## Ni2AgCuIn2 (P3m1), (11-20) surface, 6.5 Å film
r2SCAN results
work function: 4.5 eV

## AsCrPd(001) (Pnma), 7.5 Å thick
PBEsol results
work function: 4.5 eV

## BaGa4 (I4/mmm), (100) surface, 6.8 Å film
PBEsol results
work function: 3.7 eV

## Sr2PtAl (R3m), (11-20) surface, 10.8 Å film
optB88-vdW results
work function: 3.0 eV

## N<sub>5</sub>Ta<sub>4</sub>(100) (I4/m), 3.4 Å thick
HSE06 results
work function: 3.0 eV

## CuGeSc(10-10) (P-62m), 11.1 Å thick
PBEsol results
work function: 3.2 eV

## LaSe<sub>5</sub>Y<sub>4</sub>(11-20) (R-3m), 8.1 Å thick
HSEsol results
work function: 2.8 eV

## La<sub>2</sub>Pd<sub>6</sub>Sn(10-11) (P-3m1), 3.9 Å thick
r2SCAN results
work function: 3.0 eV

## Ni<sub>6</sub>RhW(100) (I4/mmm), 3.6 Å thick
r2SCAN results
remark: doubtful
work function: 4.9 eV

## As<sub>2</sub>Se<sub>3</sub>, Si<sub>As</sub> (6-fold site) in a sheet, 25% Si doping
PBEsol results
remark: doubtful
work function: 4.3 eV

## TaAs (P63/mmc), (10-10) surface, 17.3 Å film
r2SCAN+SOC results
work function: 4.5 eV

## MoNiRu(010) (P2<sub>1</sub>/m), 10.6 Å thick
HSE06 results
work function: 4.8 eV

## OPdSc<sub>3</sub>, (100)-oriented film, ~9 Å thick, indexed on the ordered crystal's axes, outermost Sc replaced by Lu
HSE06 results
work function: 2.7 eV

## U2CrN3 (Immm), (010) surface, 3.7 Å film
LDA results
work function: 3.0 eV

## Bi<sub>4</sub>Hf<sub>5</sub>(001) (I4/m), 5.7 Å thick
PBEsol results
work function: 4.3 eV

## CrW<sub>8</sub>(110) (I4/mmm), 13.2 Å thick
PBEsol results
work function: 4.9 eV